A surface Al atom (bonded to 3 N, and to Cl of the adsorbate; 1.7 Å below the adsorbate-free surface's top heavy atom; one of 2 alike) beside intact adsorbed ZrCl4 on AlN(0001) slab with three F adatoms per four first-layer Al atoms (coverage 1.00 per nm²) was studied in r2SCAN ΔSCF on r2SCAN+rVV10 geometries (remark: its lab check passed, but had no case like this; the slab has an unscreened polarization field; the slab's own field lowers the top's lines by roughly 0.55 eV against the substrate's; its calibration, in a metal, may not carry over; a bond of the surface opens), where its Al 2p3/2 binding energy (referenced to the vacuum level of the adsorbate-free surface, calibrated to one measured line) equals 80.34 eV.